Sn3BaS4 [Cmmm, #65] by PET-OMat-S (machine-learned potential) → G_H 24.63 GPa, VRH-averaged elastic modulus E 63.28 GPa, ν_VRH 0.285, longitudinal sound velocity v_l (polycrystalline) 4.162 km s⁻¹, shear sound speed (polycrystalline) 2.283 km s⁻¹, θ_D from elastic constants 251.6 K
Al2CuNi [P4/mmm, #123], -1% biaxial strain in the (001) plane by HSE06 → calculated energy band gap 0.00 eV